Computed values

DFT-PBEsol gives Y2Ni2O5 (P4_2/m) an elastic constant C44 of 50.83 GPa, a highest zone-centre vibration of the computed cell of 634.8 cm⁻¹, a Poisson's ratio (Hill average) of 0.319, a longitudinal speed of sound in a polycrystal of 6.569 km/s, a transverse speed of sound in a polycrystal of 3.385 km/s and an elastic Debye temperature of 504.7 K.
DFT (LDA) gives a (110) film of TiTaMn (about 11 Å thick, with Hf for the outermost Mn) a theoretical band gap of 0.0 eV.
DFT (r2SCAN) predicts that a neutral Ga vacancy (next to 6 Ru and 3 Sc) in ScRuGa (P-62m) (27-atom cell) has a mean outward shift of the defect site's first shell of neighbours of -0.109 Å and a largest shift of a host atom of 0.408 Å.
r2SCAN+D3(BJ) predicts that Hf2Ti2GeSi7 (C2) has a density of states within about 0.4 eV of the Fermi level of 0.307 states/eV per atom.
hybrid DFT (HSE06) gives a free-standing 2D crystal of Ge2Si10H3 (F substituted for the outermost H atoms) an electron affinity of 6.1 eV.
r2SCAN+SOC gives Sb substituting for Mo (11-fold site) in Mo3Al8 (C2/m) (1 in 9) a substitution energy of 3.6 eV.
DFT (r2SCAN) gives β-SrCN2 (R-3m) a theoretical widest gap near the Fermi level of 3.548 eV and a theoretical gap between filled and empty levels of 3.548 eV.
SCAN+rVV10 gives the (110) SnHg3Se4 surface (Pmn2_1) (11.4 Å thick) (remark: doubtful: it includes the strain energy of another functional's geometry) a surface energy of 0.1 J/m2.
hybrid DFT (HSE06) predicts that neutral antisite Ga on the Zn sublattice (GaZn) (site 3 of 3) in ScZn3GaO6 (R3m) (33-atom supercell, referenced to the pure elements) (remark: doubtful: it includes the strain energy of another functional's geometry) has a defect formation energy of 0.5 eV.
r2SCAN+SOC predicts that a Pb-on-Sn substitution (PbSn) in Rh7Sn (Fm-3m) (1 of 4 replaced) has a density of states within about 0.4 eV of the Fermi level of 1.056 states/eV per atom.
DFT (r2SCAN) gives ZrNi2Si2 (Fmmm) a density of states within about 0.4 eV of the Fermi level of 0.578 states/eV per atom.
hybrid DFT (HSE06) predicts that a Pt-on-Sn substitution (PtSn) in rutile SnO2 (P4_2/mnm) (1 of 8 replaced) (remark: doubtful: it includes the strain energy of another functional's geometry) has a substitution energy of 3.7 eV.
DFT-PBEsol gives RuCo5Cu2 (P-6m2) a density of states within about 0.4 eV of the Fermi level of 1.013 states/eV per atom, a spin polarisation near the Fermi level of -34.29 % and a largest spin moment on one atom of 1.631 μB.
hybrid DFT (HSE06) predicts that neutral antisite Se on the Te sublattice (SeTe) in Ge4S2SeTe (R3m) (supercell of 32 atoms) has a theoretical widest gap near the Fermi level of 0.589 eV and a theoretical gap between filled and empty levels of 0.589 eV.
DFT-PBEsol predicts that the (10-10) ScCu3Ga2 surface (P6_3/mmc) (3.6 Å thick) (remark: doubtful) has a density of states within about 0.2 eV of the Fermi level of 0.726 states/eV per atom.
hybrid DFT (HSE06) gives a neutral vacancy on the Au sublattice (VAu) (next to 6 Ag and 6 Au) in Au2Ag7InSn2 (P3m1) (48-atom supercell, referenced to the pure elements) (remark: doubtful: it includes the strain energy of another functional's geometry) a defect formation energy of 0.7 eV.